[rev-vdW-DF2//r²SCAN+rVV10] α-cristobalite SiO2(101) with 4.9 single silanols per nm², reaction O-SiCl3* + H2O2 → O-SiCl2(OOH)* + HCl (co-reactant's ligand exchange; following O-H* + SiCl4 → O-SiCl3* + HCl; the grafted Si is bonded to one O of the surface), 1.63 nm² cell (remark: r2SCAN+rVV10 missed its lab check on barriers): E_act (adsorbed reactants → TS) = 0.79 eV, transition-state energy relative to the separated reactants = 0.17 eV, activation barrier for the reverse reaction, starting from the adsorbed products = 0.65 eV
[HSE06-D3(BJ)//r²SCAN+rVV10 with a ωB97M-V cluster correction] H-covered Ge(001)-2×1, reaction H* + H* → H2(g) (recombinative desorption) at facing atoms of two dimer rows (Ge-H and Ge-H), 2.56 nm² cell (remark: r2SCAN+rVV10 missed its lab check on barriers): forward reaction barrier, E_a,fwd = 2.73 eV